compound	system	theory	remark	stable charge with the Fermi level at the VBM of amorphous In3GaZn2O8 [e]	stable charge with the Fermi level at the CBM of amorphous In3GaZn2O8 [e]
an O vacancy with 2 La in place of 2 Hf beside it near the interface of amorphous HfO2 on amorphous In3GaZn2O8	0.1 Å into the amorphous HfO2 from interface 1	HISS	one site in one model; shallow levels aren't counted	2	0.00
an O vacancy with added N near the interface of amorphous Al2O3 on amorphous In3GaZn2O8	0.4 Å into the amorphous Al2O3 from interface 2	HISS	one site in one model; shallow levels aren't counted; includes a wider rearrangement of the stack	4	-1